clean (100) facet of MgO, ordered monolayer of the sulfonic acid C18H38O3S (R-SO3H → RSO3* + H*, R = octadecyl, H* on a surface anion), 3.25 molecules per nm², 2 per cell / BEEF-vdW on rev-vdW-DF2 geometries (remark: not checked against measurements) / reaction energy per molecule (from the uncoated surface and the gas, negative if favourable) -2.96 eV
bare Al(111) surface, ordered monolayer of the phosphonic acid C6H2F5O3P (R-PO(OH)2 → RPO3H* + ½ H2, R = pentafluorophenyl), 4.15 molecules per nm², 2 per cell / rev-vdW-DF2 (remark: not checked against measurements; a thicker slab binds a little more weakly) / reaction energy per molecule (from the uncoated surface and the gas, negative if favourable) -2.79 eV / reaction energy per area (from the uncoated surface and the gas, negative if favourable) -11.6 eV/nm²
bare Ni(111) surface, ordered monolayer of the phosphonic acid C12H11O3P (R-PO(OH)2 → RPO3H* + ½ H2, R = biphenyl-4-yl), 3.21 molecules per nm², 1 per cell / rev-vdW-DF2 (remark: not checked against measurements) / reaction energy per molecule (from the uncoated surface and the gas, negative if favourable) -2.10 eV / reaction energy per area (from the uncoated surface and the gas, negative if favourable) -6.7 eV/nm² / work function of the uncoated surface 5.37 eV
clean hexagonal La₂O₃(0001), ordered monolayer of the sulfonic acid C18H38O3S (R-SO3H → RSO3* + H*, R = octadecyl, H* on a surface anion), 2.99 molecules per nm², 2 per cell / BEEF-vdW on rev-vdW-DF2 geometries (remark: not checked against measurements; includes a rearrangement of the surface) / reaction energy per molecule (from the uncoated surface and the gas, negative if favourable) -3.42 eV
bare Ru(0001) surface, ordered monolayer of the phosphonic acid C6H2F5O3P (R-PO(OH)2 → RPO3H* + ½ H2, R = pentafluorophenyl), 2.65 molecules per nm², 1 per cell / r²SCAN+rVV10 on rev-vdW-DF2 geometries (remark: not checked against measurements) / reaction energy per molecule (from the uncoated surface and the gas, negative if favourable) -2.68 eV / work function of the uncoated surface 5.17 eV
unpassivated (110) face of rutile-structured SnO₂, ordered monolayer of the carboxylic acid C7H6O2 (R-COOH → RCOO* + H*, R = phenyl, H* on a surface anion), 3.11 molecules per nm², 2 per cell / optB88-vdW on rev-vdW-DF2 geometries (remark: not checked against measurements; sensitive to the slab's thickness) / reaction energy per molecule (from the uncoated surface and the gas, negative if favourable) -2.76 eV
clean (101̄0) facet of AlN, ordered monolayer of the phosphonic acid C11H23O3P (R-PO(OH)2 → RPO3H* + H*, R = undec-10-enyl, H* on a surface anion), 3.24 molecules per nm², 1 per cell / r²SCAN+rVV10 on rev-vdW-DF2 geometries (remark: not checked against measurements; protons moved, so the layer isn't quite the equation's product) / reaction energy per molecule (from the uncoated surface and the gas, negative if favourable) -7.68 eV
bare Au(111) surface, ordered monolayer of the phosphonic acid C7H9O3P (R-PO(OH)2 → RPO3H* + ½ H2, R = benzyl), 3.92 molecules per nm², 2 per cell / rev-vdW-DF2 (remark: not checked against measurements; without the herringbone reconstruction) / reaction energy per molecule (from the uncoated surface and the gas, negative if favourable) -0.74 eV / reaction energy per area (from the uncoated surface and the gas, negative if favourable) -2.9 eV/nm² / work function of the uncoated surface 5.49 eV
bare monoclinic ZrO2(001), ordered monolayer of the alcohol C18H38O (R-OH → RO* + H*, R = octadecyl, H* on a surface anion), 2.48 molecules per nm², 2 per cell / r²SCAN+rVV10 on rev-vdW-DF2 geometries (remark: not checked against measurements; the surface may rebuild to a lower form) / reaction energy per molecule (from the uncoated surface and the gas, negative if favourable) -3.63 eV
bare anatase TiO2(101), ordered monolayer of C6H6O (R-OH → RO* + H*, R = phenyl, H* on a surface anion), 3.45 molecules per nm², 2 per cell / rev-vdW-DF2 (remark: not checked against measurements) / reaction energy per molecule (from the uncoated surface and the gas, negative if favourable) -1.27 eV / reaction energy per area (from the uncoated surface and the gas, negative if favourable) -4.4 eV/nm²
bare Ag(111), ordered monolayer of the carboxylic acid C12H22O2 (R-COOH → RCOO* + ½ H2, R = undec-10-enyl), 4.63 molecules per nm², 1 per cell / rev-vdW-DF2 (remark: not checked against measurements) / reaction energy per molecule (from the uncoated surface and the gas, negative if favourable) -1.03 eV / reaction energy per area (from the uncoated surface and the gas, negative if favourable) -4.8 eV/nm² / work function of the uncoated surface 4.77 eV
bare GaN(10-10), ordered monolayer of the carboxylic acid C13H10O2 (R-COOH → RCOO* + H*, R = biphenyl-4-yl, H* on a surface anion), 2.43 molecules per nm², 2 per cell / optB88-vdW on rev-vdW-DF2 geometries (remark: not checked against measurements) / reaction energy per molecule (from the uncoated surface and the gas, negative if favourable) -4.36 eV